DFT results

Task: estimate the DFT (LDA) result for a neutral O vacancy (next to 5 Mg and 1 Zn) in Mg3Zn2O5 (C2/m) (30-atom cell, from the pure elements).
Answer: formation energy 6.65 eV

Q: What does SCAN give for the neutral hydrogen interstitial in trigonal C₅GeSi₄Sn₂ (P3m1) (36-atom supercell, referenced to the pure elements) (remark: doubtful: it includes the strain energy of another functional's geometry)?
A: The formation energy is 0.52 eV.